Computed values

transition-state theory on r²SCAN+rVV10 (no better than guessing on published processes) predicts that the initial uptake of RuO4 after the inhibitor (dimethylamino)trimethylsilane (100 Pa; a full layer wherever it stays) on bare Ru(0001) versus amorphous SiO2 with 4.1 OH per nm² (precursor at 10 Pa) (remark: this method missed its lab check on sticking probabilities; first steps on ideal surfaces, not a film's selectivity; one patch of a glass that a learned potential made; the slab has a lower form; this approach missed its lab check on selectivity; uptake on Ru(0001) may be too high; uptake on SiO2 may be too high) has an orders of magnitude by which uptake on Ru(0001) is faster than on SiO2 at 150 °C of 13.4 and an orders of magnitude by which uptake on Ru(0001) is faster than on SiO2 at 250 °C of 11.5.